| formula | symmetry | system | method | remark | out-of-plane strain normal to (10$\bar{1}$0) [%] |
|---|---|---|---|---|---|
| Nb2CN | R-3m | -0.5% biaxial strain in the (10-10) plane | PBEsol | - | 0.336 |
| trigonal MgZn$_{3}$O$_{4}$ | No. 156 | -0.75% (10$\bar{1}$0) biaxial strain | PBE | - | 0.786 |
| GeSiCSn | R3m | +2.4% biaxial strain in the (10-10) plane | PBE | - | -1.799 |
| rhombohedral ScGaN$_{2}$ | No. 166 | +0.5% (10$\bar{1}$0) biaxial strain | PBE | - | -0.395 |
| trigonal Cu$_{2}$InAlO$_{4}$ | No. 164 | +3% (10$\bar{1}$0) biaxial strain | PBEsol | doubtful | -2.769 |
| LiMoN2 | R3m | +1% biaxial strain in the (10-10) plane | PBE | - | -0.411 |
| rhombohedral Ge$_{7}$Si$_{3}$ | No. 160 | +1.6% (10$\bar{1}$0) biaxial strain | PBE | - | -0.697 |
| rhombohedral AlBNAs | No. 160 | -0.75% (10$\bar{1}$0) biaxial strain | PBEsol | - | 0.305 |
| GeSb2Te4 | R-3m | +0.5% biaxial strain in the (10-10) plane | PBEsol | - | -0.654 |
| rhombohedral Cs$_{2}$LiScCl$_{6}$ | No. 166 | +1.2% (10$\bar{1}$0) biaxial strain | PBEsol | - | -0.747 |
| Cs2CdSe2O6 | R-3m | -1.5% biaxial strain in the (10-10) plane | LDA | - | 1.213 |
| InBP2 | R3m | -3% biaxial strain in the (10-10) plane | PBE | - | 2.881 |
| rhombohedral Ge$_{9}$Si | No. 160 | +1.5% (10$\bar{1}$0) biaxial strain | PBE | - | -0.697 |
| rhombohedral InAlPAs | No. 160 | -1% (10$\bar{1}$0) biaxial strain | PBEsol | - | 0.757 |
| bütschliite K$_{2}$CaC$_{2}$O$_{6}$ | - | -3% (10$\bar{1}$0) biaxial strain | PBEsol | - | 1.927 |
| rhombohedral Mg$_{4}$ZnO$_{5}$ | No. 166 | -1.5% (10$\bar{1}$0) biaxial strain | PBE | - | 0.826 |
| trigonal Ti$_{2}$C | No. 166 | -0.5% (10$\bar{1}$0) biaxial strain | PBEsol | - | 0.283 |
| rhombohedral Ta$_{4}$CrC$_{5}$ | No. 166 | -1.5% (10$\bar{1}$0) biaxial strain | PBEsol | - | 1.009 |
| rhombohedral Ti$_{3}$Nb$_{2}$N$_{5}$ | No. 166 | -2.4% (10$\bar{1}$0) biaxial strain | PBE | - | 1.921 |
| hexagonal TaW$_{3}$C$_{2}$ | No. 194 | -2.25% (10$\bar{1}$0) biaxial strain | PBEsol | - | 2.597 |
| HgCdSTe | R3m | -1.5% biaxial strain in the (10-10) plane | PBEsol | - | 1.676 |
| rhombohedral Ti$_{2}$CSi | No. 166 | +1.5% (10$\bar{1}$0) biaxial strain | PBEsol | - | -0.976 |
| delafossite CuInO2 | R-3m | -0.5% biaxial strain in the (10-10) plane | PBEsol | - | 0.517 |
| rhombohedral Hf$_{2}$ZrN$_{2}$ | No. 166 | +1.2% (10$\bar{1}$0) biaxial strain | PBE | - | -0.688 |
| CdMgSTe | R3m | +3% biaxial strain in the (10-10) plane | PBE | - | -2.679 |
| rhombohedral CoAuIn$_{4}$ | No. 166 | +1.2% (10$\bar{1}$0) biaxial strain | PBE | - | -1.127 |
| rhombohedral BaPb$_{2}$C$_{2}$O$_{6}$F$_{2}$ | No. 166 | -0.75% (10$\bar{1}$0) biaxial strain | rev-vdW-DF2 | - | 0.598 |
| delafossite CuTaN$_{2}$ | No. 166 | -1.6% (10$\bar{1}$0) biaxial strain | r2SCAN | - | 0.976 |
| rhombohedral Mg$_{3}$ZnO$_{4}$ | No. 166 | -0.75% (10$\bar{1}$0) biaxial strain | PBEsol | doubtful | 0.340 |
| rhombohedral NaLiSb$_{2}$F$_{12}$ | No. 166 | +0.8% (10$\bar{1}$0) biaxial strain | PBE | - | -0.832 |
| Hf2Zr2C3N | R-3m | +1.6% biaxial strain in the (10-10) plane | PBE | - | -0.775 |
| rhombohedral Co$_{3}$NiSi$_{8}$ | No. 166 | -2% (10$\bar{1}$0) biaxial strain | PBE | - | 1.857 |